Within r²SCAN, interstitial boron at the (221)[1-10] Σ9 symmetric tilt grain boundary of CsCl-type NiAl (0.74 nm² per solute atom) (remark: not checked against measurements) is found to have an E_seg,min (bulk interstitial reference in NiAl, negative = bound) of -1.97 eV.